First-principles data

Calculations on the Pb_Sn defect in romarchite (SnO) with DD-RSH-CAM yield a distance from the Pb atom to its nearest neighbour, O (charge 0) of 2.35 Å and a displacement of the Pb atom from the lattice site (charge 0) of 0.15 Å.
With r2SCAN+rVV10, we obtain for Zr(NMe2)4 adsorbed on fluorinated monoclinic ZrO2(-111), with 18.0 F per nm² (coverage 0.75 per nm², intact) (remark: the surface is metastable, as it has a lower form; a bond of the surface opens) a net Bader charge on the adsorbate of 0.52 e and a vacuum level shift on adsorption of -2.04 eV.
Calculations on the aqueous conversion of [In(C4H13N3)(H2O)3]³⁺ (distorted octahedral, singlet, ligand bound by 3 amine N) to [In(C4H14N3)(OH)(H2O)3]³⁺ (octahedral, singlet, ligand bound by 2 amine N, protonated at amine N) (balanced by liquid water; ligand, in any protonation state: diethylenetriamine) with LC-ωPBE-D3(BJ)/SMD//B3LYP-D4 with no outer waters (remark: not checked against measurements) yield a standard Gibbs energy change at 25 °C of 8.4 kJ/mol.
Calculations on an isolated pair of neutral C and Mn atoms (lowest electronic state found, relative to the separate atoms) with scalar-relativistic CCSD(T) (remark: not checked against measurements) yield an interaction energy (0.1 Å apart) of 10766.1 eV, an interaction energy (0.125 Å apart) of 7521.7 eV, an interaction energy (0.15 Å apart) of 5500.5 eV, an interaction energy (0.2 Å apart) of 3171.6 eV, an interaction energy (0.25 Å apart) of 1958.2 eV and an interaction energy (0.3 Å apart) of 1282.2 eV.
Calculations on adsorbed AlCl3 on fluorinated bixbyite-phase In2O3(111) with a bridging F density of 3.4 nm⁻² (coverage 0.56 per nm², intact) with ωB97M-V//r2SCAN+rVV10 (remark: not checked against measurements; counts from the monomer, though the vapour can be largely dimers; a bond of the surface opens) yield an adsorption energy (negative if bound) of -2.83 eV.
With r2SCAN+rVV10//rev-vdW-DF2, we obtain for the reaction Ru(dmbd)(CO)3* + O* → Ru(CH3C(CH)C(CH2)CH3)(CO)3* + OH* on Ru(0001) precovered with 5.0 O per nm² (1.59 nm² cell, dmbd: 2,3-dimethylbutadiene) (remark: the same calculation in rev-vdW-DF2 missed its lab check on clean surfaces' barriers) an activation barrier from the separately adsorbed reactants of 1.58 eV.
Calculations on interstitial Pd in HfO2 (space group Pca21) (in the lowest form on its migration path) with HSE (remark: a rival form or path lies close; not checked against measurements) yield a relaxation volume (charge +2, Fermi level at the valence band top) of 18.8 Å³ and a relaxation volume (charge +2, Fermi level at the conduction band bottom) of 21.6 Å³.
Calculations on the etch step (*O)3Si(CH3) + HF(g) + H2O(g) → (*O)3SiF + CH4(g) + H2O(g) (HF replacing CH3, with H2O as the proton's relay) on a-SiO2 with 4.1 Si-CH3 groups/nm² (at the Si that starts bonded to O at 1.61, O at 1.64, O at 1.66 and C at 1.84 Å, whose 1.84 Å bond breaks, 1.45 nm² cell) with HSE06-D3(BJ)//r2SCAN+rVV10 with a CCSD(T) cluster correction (remark: not checked against measurements; one patch of a glass that a learned potential made; one site of one small amorphous model) yield a co-adsorption energy of both molecules before reaction (negative if bound) of -0.84 eV.